crystal	symmetry	method	result	measured
rhombohedral Ba3 Ce1 O6 Ru1	R$\bar{3}$c, No. 167	r2SCAN meta-GGA	density 6.91 g cm⁻³; energy relative to competing phases 65 meV per atom; cohesive energy E$_{c}$ 5.77 eV atom⁻¹	-
orthorhombic Ba1 Mo2 O4	Pnma, No. 62	r2SCAN+U	density 6.89 g cm⁻³; energy relative to competing phases 81 meV per atom	-
full-Heusler Fe2TiGe	Fm-3m	r2SCAN+rVV10	density 8.24 g cm⁻³; energy relative to competing phases 77 meV per atom; cohesive energy E$_{c}$ 5.03 eV atom⁻¹	-
orthorhombic Ca3 Nb4 O12 Ta2	Pmm2, No. 25	r2SCAN meta-GGA	density 6.59 g cm⁻³; energy relative to competing phases 12 meV per atom; cohesive energy E$_{c}$ 6.83 eV atom⁻¹	-
trigonal Hg1 Mg2 Te3	P3$_{1}$, No. 144	r2SCAN meta-GGA	density 5.10 g cm⁻³; energy relative to competing phases 11 meV per atom; cohesive energy E$_{c}$ 2.55 eV atom⁻¹	-
trigonal Al4 B1 Ge2 S4 Si1	P3m1, No. 156	r2SCAN meta-GGA	density 2.87 g cm⁻³; energy relative to competing phases 110 meV per atom; total DOS at the Fermi energy 0.07 per eV per atom	-
BaLaScTiO6	R3	r2SCAN meta-GGA	density 5.91 g cm⁻³; energy relative to competing phases 17 meV per atom; cohesive energy E$_{c}$ 6.78 eV atom⁻¹	-
monoclinic Mg2 O8 Pd3	C2/m, No. 12	r2SCAN+rVV10	density 5.68 g cm⁻³; energy relative to competing phases 34 meV per atom; cohesive energy E$_{c}$ 4.34 eV atom⁻¹	-
orthorhombic Ca1 Re4 Si2	Pnnm, No. 58	r2SCAN meta-GGA	density 12.48 g cm⁻³; cohesive energy E$_{c}$ 6.30 eV atom⁻¹; total DOS at the Fermi energy 0.275 per eV per atom	-
tetragonal Al2 N1 Si1 Zr5	I4/mcm, No. 140	r2SCAN meta-GGA	density 5.40 g cm⁻³; energy relative to competing phases 173 meV per atom; cohesive energy E$_{c}$ 5.80 eV atom⁻¹; total DOS at the Fermi energy 0.63 per eV per atom	-
triclinic Cu1 Ni4 O5	P$\bar{1}$, No. 2	r2SCAN+U+rVV10	density 6.88 g cm⁻³; energy relative to competing phases 29 meV per atom	-
Li4Al3Te6I	R3	r2SCAN meta-GGA	density 3.91 g cm⁻³; energy relative to competing phases 3 meV per atom; cohesive energy E$_{c}$ 3.21 eV atom⁻¹	-
cubic Ba2 Ge1 Hg1	Fm$\bar{3}$m, No. 225	r2SCAN meta-GGA	density 6.62 g cm⁻³; energy relative to competing phases 15 meV per atom; cohesive energy E$_{c}$ 2.74 eV atom⁻¹; total DOS at the Fermi energy 0.04 per eV per atom	-
Ba2HgS3	Pnma	r2SCAN meta-GGA	density 5.55 g cm⁻³; energy relative to competing phases 4 meV per atom; cohesive energy E$_{c}$ 3.97 eV atom⁻¹	density = 5.65 g/cm³ (orthorhombic, X-ray density)
tetragonal Al2 Be3 S8 Si1	P$\bar{4}$, No. 81	r2SCAN meta-GGA	density 2.40 g cm⁻³; energy relative to competing phases 39 meV per atom; cohesive energy E$_{c}$ 4.44 eV atom⁻¹	-
rhombohedral (HXe)(CN)	R3m, No. 160	r2SCAN+rVV10	density 2.79 g cm⁻³; energy relative to competing phases 1341 meV per atom; cohesive energy E$_{c}$ 2.55 eV atom⁻¹	-
triclinic Mn1 P5 Si1	P1, No. 1	DFT (PBEsol)	density 3.81 g cm⁻³; energy relative to competing phases 35 meV per atom	-
CaZn2In2	I4/mmm	r2SCAN meta-GGA	density 5.97 g cm⁻³; energy relative to competing phases 43 meV per atom; cohesive energy E$_{c}$ 2.31 eV atom⁻¹; total DOS at the Fermi energy 0.36 per eV per atom	-
triclinic F6 Sn1 Ti1	P1, No. 1	r2SCAN meta-GGA	density 3.97 g cm⁻³; energy relative to competing phases 8 meV per atom; cohesive energy E$_{c}$ 4.85 eV atom⁻¹	-
monoclinic In4 S2 Se3	C2/m, No. 12	r2SCAN+rVV10	density 5.76 g cm⁻³; energy relative to competing phases 58 meV per atom; cohesive energy E$_{c}$ 3.39 eV atom⁻¹; total DOS at the Fermi energy 0.22 per eV per atom	-
monoclinic Ag2 Fe1 O12 P3 Zn2	P2$_{1}$, No. 4	r2SCAN+U	density 4.05 g cm⁻³; energy relative to competing phases 30 meV per atom	-
Sc2PdGa8	P4/mmm	r2SCAN meta-GGA	density 6.67 g cm⁻³; energy relative to competing phases 2 meV per atom; cohesive energy E$_{c}$ 3.67 eV atom⁻¹; total DOS at the Fermi energy 0.30 per eV per atom	-
La3Mg2N4	R-3m	r2SCAN+rVV10	density 5.97 g cm⁻³; energy relative to competing phases 32 meV per atom; cohesive energy E$_{c}$ 5.24 eV atom⁻¹; total DOS at the Fermi energy 0.12 per eV per atom	-
tetragonal Mg2 Ti6 Zn1	I4/mmm, No. 139	DFT-LDA	density 4.43 g cm⁻³; energy relative to competing phases 52 meV per atom; total DOS at the Fermi energy 0.80 per eV per atom	-